compound & symmetry & case & theory & remark & result \\
\hline
TiS2 & P-3m1 & sheet, 2 layers & LDA & doubtful & DOS within ~0.2 eV of E_F 0.168 states/eV per atom \\
LuRu2Si2 (lutetium ruthenium silicide) & I4/mmm & (100) slab, d_slab = 8.3 Å & PBE & - & electron work function 4.5 eV \\
antifluorite Mg2Sn & Fm-3m & Sn-site Bi (Bi_Sn), 1 of 8 replaced & SCAN & - & DOS within ~0.4 eV of E_F 0.135 states/eV per atom \\
ThOs2B2 (thorium osmium boride) & Fddd & Os-site Ir (Ir_Os), dopant: Ir, 25% & r2SCAN+rVV10 & - & DOS within ~0.4 eV of E_F 0.406 states/eV per atom \\
TaNbC2 (tantalum niobium carbide) & P-6m2 & (11-20) slab, d_slab = 9.2 Å & PBEsol & doubtful: it includes the strain energy of another functional's geometry & surface energy per unit area 2.7 J m-2 \\
rock-salt HfN & Fm-3m & N-site P (P_N), 1 of 16 replaced & PBEsol & - & DOS within ~0.4 eV of E_F 0.301 states/eV per atom \\
Ti3S5Se & P3m1 & S-site As (As_S) (site 2 of 5), 1 of 20 replaced & PBE+D3(BJ) & - & DOS within ~0.4 eV of E_F 0.290 states/eV per atom \\
ZrTiFe2H2 (zirconium titanium iron hydride) & Amm2 & (010) slab, d_slab = 9.0 Å & PBE & - & electron work function 3.5 eV \\